First-principles data

Compound	Space group	Case	Method	Remark	Lowest zone-centre optic mode frequency (negative when imaginary) [1/cm]
C$_8$H$_{12}$N$_4$	P-1	-	HSE06+D3(BJ)	-	62.00
MgZnPbVO$_6$	R3	-	PET-OMat-S (machine-learned potential)	-	65.22
Mg$_6$TiS$_8$	Fm-3m	-	PBEsol	-	77.35
HgZn$_3$Te$_4$	I-42m	-	PBEsol	-	37.27
B$_2$NP	-	two-dimensional crystal	r²SCAN	-	210.8
Sr4CuAuAs2	P4/mmm	-	MACE-MPA-0 (machine-learned potential)	-	51.68
Ba$_2$Mg$_6$In	P-3m1	-	HSE06	-	57.29
Hf$_3$V$_2$O$_{10}$	R-3m	-	PET-OMat-S (machine-learned potential)	-	72.93
Pb3Ge2O7	R-3c	-	SevenNet-0 (machine-learned potential)	-	16.00
LiAl2B6	P6/mmm	-	PET-OMAD-S (machine-learned potential)	-	277.6
Hg6S5Se	C222	-	Stillinger-Weber (force field)	-	60.74
CuCd$_2$ScTe$_4$	I-42m	-	GAM	-	43.09
Ga$_7$Ge$_5$	Cm	-	PET-OMAD-S (machine-learned potential)	doubtful	24.79
Y$_2$Zn$_2$Tl	P4/mbm	-	PET-OMAD-S (machine-learned potential)	-	39.58
Ti$_2$MoGe$_2$Si$_4$	C222	-	PET-OMAD-S (machine-learned potential)	-	126.6
Fe7Ni2	P-3m1	-	rVV10	-	127.7
Co2PtNiSi4	Amm2	-	PET-OMat-S (machine-learned potential)	-	91.45
Ga$_3$Al$_4$N$_3$As$_4$	Imm2	-	MACE-MPA-0 (machine-learned potential)	doubtful: it relaxed to a cell whose proportions differ from the given one's by over 8%	41.68
Ba$_2$Zn$_7$In	P-4m2	-	PET-OMat-S (machine-learned potential)	doubtful: it relaxed to a cell whose proportions differ from the given one's by over 8%	42.90
K$_2$SrCdSb$_2$	P-4m2	-	PBEsol	-	58.97
Y$_2$C$_3$N$_6$	C2/m	-	PET-OMat-S (machine-learned potential)	-	104.6
MgLa2SiS6	R-3	-	SevenNet-0 (machine-learned potential)	-	73.33
As$_2$SeOBr$_2$	Pm	-	rVV10	-	-176.3
Pt$_5$NiPdSi$_2$	I-4m2	-	PET-OMat-S (machine-learned potential)	-	55.66